r2SCAN+rVV10 run on Pca2_1 Hf0.5Zr0.5O2(111) ferroelectric capacitor with Ir(111) electrodes under short-circuit boundary conditions, 6 cation planes thick, ordered alloy, fcc Ir strained to fit the film, abrupt single-domain model, polarization counted from cubic fluorite, polarized from bottom to top, with one O vacancy just above cation plane 4 from the bottom (by its place in the cubic fluorite), on a site that is threefold in the bulk, one per 45 Å², neutral cell, planes counted from the interface that the polarization points away from (remark: not checked against measurements; the defect may be spread over several sites) finished: g(EF) for cation layer 1 = 0.062 per eV per cation, g(EF) for cation layer 2 = 0.0033 per eV per cation, g(EF) for cation layer 3 = 0.00016 per eV per cation, g(EF) for cation layer 4 = 0.00018 per eV per cation, g(EF) for cation layer 5 = 0.0037 per eV per cation, g(EF) for cation layer 6 = 0.068 per eV per cation